{"formula": "orthorhombic Mg5SrSi2", "sg": "Immm", "xc": "r²SCAN", "resistivity times mean free path along worst axis [×10⁻¹⁶ Ω m²]": 56.2}
{"formula": "Cs2PdWSe4", "sg": "Fddd", "xc": "r²SCAN+rVV10", "field gradient Vzz (Cs) [×10²¹ V/m²]": -5.81, "field gradient's asymmetry (Cs)": 0.52, "quadrupole coupling size (Cs) [MHz]": 0.482, "highest NQR line (Cs) [MHz]": 0.100, "field gradient Vzz (W) [×10²¹ V/m²]": -17.0, "field gradient's asymmetry (W)": 0.18}